Calculated properties

Q: What does scalar-relativistic MP2 give for the Ca–Co pair (neutral atoms, isolated) (most stable electronic state found, E = 0 for the dissociated atoms) (remark: not checked against measurements; less sure, as one determinant describes the pair poorly; far from CCSD(T), as second order isn't enough)?
A: The pair interaction energy at an interatomic distance of 1.5 Å is 1.396 eV, the pair interaction energy at an interatomic distance of 1.6 Å is 0.358 eV, the pair interaction energy at an interatomic distance of 1.8 Å is -0.082 eV and the pair interaction energy at an interatomic distance of 2 Å is -0.587 eV.

Q: What does scalar-relativistic MP2 give for an isolated pair of neutral Zr and Ag atoms (lowest electronic state found, relative to the separate atoms) (remark: not checked against measurements)?
A: The pair interaction energy at an interatomic distance of 0.9 Å is 329.3 eV, the pair interaction energy at an interatomic distance of 1 Å is 201.7 eV, the pair interaction energy at an interatomic distance of 1.1 Å is 126.7 eV, the pair interaction energy at an interatomic distance of 1.2 Å is 80.91 eV, the pair interaction energy at an interatomic distance of 1.3 Å is 51.84 eV and the pair interaction energy at an interatomic distance of 1.4 Å is 33.52 eV.

Task: estimate the scalar-relativistic ωB97M-V result for a homonuclear pair of neutral boron atoms in isolation (most stable electronic state found, E = 0 for the dissociated atoms) (remark: not checked against measurements).
Answer: pair interaction energy at an interatomic distance of 0.6 Å 52.09 eV, pair interaction energy at an interatomic distance of 0.7 Å 34.09 eV, pair interaction energy at an interatomic distance of 0.8 Å 21.97 eV, pair interaction energy at an interatomic distance of 0.9 Å 13.40 eV, pair interaction energy at an interatomic distance of 1 Å 7.711 eV and pair interaction energy at an interatomic distance of 1.1 Å 3.035 eV

Task: estimate the scalar-relativistic ωB97M-V result for the Mg–Hg pair (neutral atoms, isolated) (most stable electronic state found, E = 0 for the dissociated atoms) (remark: not checked against measurements).
Answer: pair interaction energy at an interatomic distance of 2 Å 3.135 eV, pair interaction energy at an interatomic distance of 2.2 Å 1.599 eV, pair interaction energy at an interatomic distance of 2.4 Å 0.800 eV, pair interaction energy at an interatomic distance of 2.6 Å 0.381 eV, pair interaction energy at an interatomic distance of 2.8 Å 0.161 eV and pair interaction energy at an interatomic distance of 3 Å 0.047 eV

Task: estimate the scalar-relativistic MP2 result for an isolated pair of neutral Be and Pd atoms (lowest electronic state found, relative to the separate atoms) (remark: not checked against measurements).
Answer: pair interaction energy at an interatomic distance of 0.4 Å 740.9 eV, pair interaction energy at an interatomic distance of 0.45 Å 533.6 eV, pair interaction energy at an interatomic distance of 0.5 Å 394.4 eV, pair interaction energy at an interatomic distance of 0.6 Å 228.6 eV, pair interaction energy at an interatomic distance of 0.7 Å 137.3 eV and pair interaction energy at an interatomic distance of 0.8 Å 82.55 eV

Q: What does scalar-relativistic PBE0 give for the Y–Sn pair (neutral atoms, isolated) (most stable electronic state found, E = 0 for the dissociated atoms) (remark: not checked against measurements)?
A: The pair interaction energy at an interatomic distance of 2.2 Å is 0.437 eV, the pair interaction energy at an interatomic distance of 2.4 Å is -0.959 eV and the pair interaction energy at an interatomic distance of 2.6 Å is -1.707 eV.

Task: estimate the scalar-relativistic PBE0 result for an isolated pair of neutral Cd atoms (lowest electronic state found, relative to the separate atoms) (remark: not checked against measurements).
Answer: pair interaction energy at an interatomic distance of 0.35 Å 8839.7 eV, pair interaction energy at an interatomic distance of 0.4 Å 6097.6 eV, pair interaction energy at an interatomic distance of 0.45 Å 4406.1 eV, pair interaction energy at an interatomic distance of 0.5 Å 3282.8 eV, pair interaction energy at an interatomic distance of 0.6 Å 1873.2 eV and pair interaction energy at an interatomic distance of 0.7 Å 1073.4 eV

Task: estimate the scalar-relativistic r²SCAN result for the F–Rb pair (neutral atoms, isolated) (most stable electronic state found, E = 0 for the dissociated atoms) (remark: not checked against measurements).
Answer: pair interaction energy at an interatomic distance of 0.45 Å 938.8 eV, pair interaction energy at an interatomic distance of 0.5 Å 700.3 eV, pair interaction energy at an interatomic distance of 0.6 Å 409.2 eV, pair interaction energy at an interatomic distance of 0.7 Å 240.3 eV, pair interaction energy at an interatomic distance of 0.8 Å 140.3 eV and pair interaction energy at an interatomic distance of 0.9 Å 82.83 eV

Q: What does scalar-relativistic MP2 give for the K–Rb pair (neutral atoms, isolated) (most stable electronic state found, E = 0 for the dissociated atoms) (remark: not checked against measurements)?
A: The pair interaction energy at an interatomic distance of 2.6 Å is 0.847 eV, the pair interaction energy at an interatomic distance of 2.8 Å is 0.404 eV, the pair interaction energy at an interatomic distance of 3 Å is 0.114 eV, the pair interaction energy at an interatomic distance of 3.25 Å is -0.127 eV and the pair interaction energy at an interatomic distance of 3.5 Å is -0.275 eV.

Q: What does scalar-relativistic MP2 give for the Nb–La pair (neutral atoms, isolated) (most stable electronic state found, E = 0 for the dissociated atoms) (remark: not checked against measurements; less sure, as one determinant describes the pair poorly)?
A: The pair interaction energy at an interatomic distance of 2 Å is -2.644 eV and the pair interaction energy at an interatomic distance of 2.2 Å is -3.292 eV.

Q: What does scalar-relativistic CCSD(T) give for the I–Hf pair (neutral atoms, isolated) (most stable electronic state found, E = 0 for the dissociated atoms) (remark: not checked against measurements)?
A: The pair interaction energy at an interatomic distance of 0.6 Å is 2211.3 eV, the pair interaction energy at an interatomic distance of 0.7 Å is 1263.2 eV, the pair interaction energy at an interatomic distance of 0.8 Å is 746.7 eV, the pair interaction energy at an interatomic distance of 0.9 Å is 462.4 eV and the pair interaction energy at an interatomic distance of 1 Å is 298.2 eV.

Q: What does scalar-relativistic PBE0 give for the Cl–Au pair (neutral atoms, isolated) (most stable electronic state found, E = 0 for the dissociated atoms) (remark: not checked against measurements)?
A: The pair interaction energy at an interatomic distance of 0.7 Å is 622.6 eV, the pair interaction energy at an interatomic distance of 0.8 Å is 372.4 eV, the pair interaction energy at an interatomic distance of 0.9 Å is 224.8 eV, the pair interaction energy at an interatomic distance of 1 Å is 138.4 eV, the pair interaction energy at an interatomic distance of 1.1 Å is 86.57 eV and the pair interaction energy at an interatomic distance of 1.2 Å is 54.41 eV.

Q: What does scalar-relativistic r²SCAN give for the Si–Ni pair (neutral atoms, isolated) (most stable electronic state found, E = 0 for the dissociated atoms) (remark: not checked against measurements)?
A: The pair interaction energy at an interatomic distance of 1.8 Å is -2.634 eV.

Task: estimate the scalar-relativistic PBE0 result for the C–K pair (neutral atoms, isolated) (most stable electronic state found, E = 0 for the dissociated atoms) (remark: not checked against measurements).
Answer: pair interaction energy at an interatomic distance of 1.4 Å 4.731 eV, pair interaction energy at an interatomic distance of 1.5 Å 3.198 eV, pair interaction energy at an interatomic distance of 1.6 Å 2.090 eV, pair interaction energy at an interatomic distance of 1.8 Å 0.295 eV, pair interaction energy at an interatomic distance of 2 Å -1.194 eV and pair interaction energy at an interatomic distance of 2.2 Å -1.933 eV

Q: What does scalar-relativistic r²SCAN give for the Sc–Te pair (neutral atoms, isolated) (most stable electronic state found, E = 0 for the dissociated atoms) (remark: not checked against measurements)?
A: The pair interaction energy at an interatomic distance of 1.2 Å is 79.92 eV, the pair interaction energy at an interatomic distance of 1.3 Å is 53.69 eV, the pair interaction energy at an interatomic distance of 1.4 Å is 36.39 eV, the pair interaction energy at an interatomic distance of 1.5 Å is 24.47 eV, the pair interaction energy at an interatomic distance of 1.6 Å is 15.83 eV and the pair interaction energy at an interatomic distance of 1.8 Å is 4.945 eV.

Q: What does scalar-relativistic CCSD(T) give for the Fe–W pair (neutral atoms, isolated) (most stable electronic state found, E = 0 for the dissociated atoms) (remark: not checked against measurements; lacks spin-orbit coupling, which matters here; less sure, as one determinant describes the pair poorly)?
A: The pair interaction energy at an interatomic distance of 1.1 Å is 71.69 eV and the pair interaction energy at an interatomic distance of 1.5 Å is 5.219 eV.

Task: estimate the scalar-relativistic PBE0 result for the Ar–Ag pair (neutral atoms, isolated) (most stable electronic state found, E = 0 for the dissociated atoms) (remark: not checked against measurements).
Answer: pair interaction energy at an interatomic distance of 1.2 Å 53.25 eV, pair interaction energy at an interatomic distance of 1.3 Å 35.75 eV, pair interaction energy at an interatomic distance of 1.4 Å 24.00 eV, pair interaction energy at an interatomic distance of 1.5 Å 16.08 eV, pair interaction energy at an interatomic distance of 1.6 Å 10.77 eV and pair interaction energy at an interatomic distance of 1.8 Å 4.883 eV

Task: estimate the scalar-relativistic Hartree-Fock result for an isolated pair of neutral Li and Pt atoms (lowest electronic state found, relative to the separate atoms) (remark: not checked against measurements; lacks spin-orbit coupling, which matters here).
Answer: pair interaction energy at an interatomic distance of 0.7 Å 125.9 eV, pair interaction energy at an interatomic distance of 0.8 Å 76.24 eV, pair interaction energy at an interatomic distance of 0.9 Å 46.79 eV, pair interaction energy at an interatomic distance of 1 Å 29.06 eV, pair interaction energy at an interatomic distance of 1.1 Å 18.31 eV and pair interaction energy at an interatomic distance of 1.2 Å 11.75 eV

Task: estimate the scalar-relativistic r²SCAN result for an isolated pair of neutral B and Cl atoms (lowest electronic state found, relative to the separate atoms) (remark: not checked against measurements).
Answer: pair interaction energy at an interatomic distance of 0.7 Å 101.6 eV, pair interaction energy at an interatomic distance of 0.8 Å 64.64 eV, pair interaction energy at an interatomic distance of 0.9 Å 38.15 eV, pair interaction energy at an interatomic distance of 1 Å 20.71 eV, pair interaction energy at an interatomic distance of 1.1 Å 9.736 eV and pair interaction energy at an interatomic distance of 1.2 Å 3.009 eV

Task: estimate the scalar-relativistic Hartree-Fock result for an isolated pair of neutral Sc and Cu atoms (lowest electronic state found, relative to the separate atoms) (remark: not checked against measurements).
Answer: pair interaction energy at an interatomic distance of 0.2 Å 11236.9 eV, pair interaction energy at an interatomic distance of 0.25 Å 6844.1 eV, pair interaction energy at an interatomic distance of 0.3 Å 4393.4 eV, pair interaction energy at an interatomic distance of 0.35 Å 2974.7 eV, pair interaction energy at an interatomic distance of 0.4 Å 2109.8 eV and pair interaction energy at an interatomic distance of 0.45 Å 1541.9 eV

Q: What does scalar-relativistic ωB97M-V give for an isolated pair of neutral Ge and In atoms (lowest electronic state found, relative to the separate atoms) (remark: not checked against measurements)?
A: The pair interaction energy at an interatomic distance of 0.3 Å is 9584.1 eV, the pair interaction energy at an interatomic distance of 0.35 Å is 6433.9 eV, the pair interaction energy at an interatomic distance of 0.4 Å is 4534.1 eV, the pair interaction energy at an interatomic distance of 0.5 Å is 2296.4 eV, the pair interaction energy at an interatomic distance of 0.6 Å is 1252.4 eV and the pair interaction energy at an interatomic distance of 0.7 Å is 743.4 eV.

Q: What does scalar-relativistic LDA give for the Cs–Ir pair (neutral atoms, isolated) (most stable electronic state found, E = 0 for the dissociated atoms) (remark: not checked against measurements; lacks spin-orbit coupling, which matters here)?
A: The pair interaction energy at an interatomic distance of 1.2 Å is 129.3 eV, the pair interaction energy at an interatomic distance of 1.3 Å is 80.72 eV, the pair interaction energy at an interatomic distance of 1.4 Å is 49.84 eV, the pair interaction energy at an interatomic distance of 1.5 Å is 30.01 eV, the pair interaction energy at an interatomic distance of 1.6 Å is 17.23 eV and the pair interaction energy at an interatomic distance of 1.8 Å is 3.838 eV.

Q: What does scalar-relativistic ωB97M-V give for the Fe–Sb pair (neutral atoms, isolated) (most stable electronic state found, E = 0 for the dissociated atoms) (remark: not checked against measurements)?
A: The pair interaction energy at an interatomic distance of 0.7 Å is 633.8 eV, the pair interaction energy at an interatomic distance of 0.8 Å is 391.5 eV, the pair interaction energy at an interatomic distance of 0.9 Å is 251.0 eV, the pair interaction energy at an interatomic distance of 1 Å is 162.2 eV, the pair interaction energy at an interatomic distance of 1.1 Å is 104.1 eV and the pair interaction energy at an interatomic distance of 1.2 Å is 67.26 eV.

Q: What does scalar-relativistic CCSD(T) give for an isolated pair of neutral F and Na atoms (lowest electronic state found, relative to the separate atoms) (remark: not checked against measurements)?
A: The pair interaction energy at an interatomic distance of 0.4 Å is 504.7 eV, the pair interaction energy at an interatomic distance of 0.45 Å is 359.9 eV, the pair interaction energy at an interatomic distance of 0.5 Å is 261.3 eV, the pair interaction energy at an interatomic distance of 0.6 Å is 145.9 eV, the pair interaction energy at an interatomic distance of 0.7 Å is 88.34 eV and the pair interaction energy at an interatomic distance of 0.8 Å is 58.47 eV.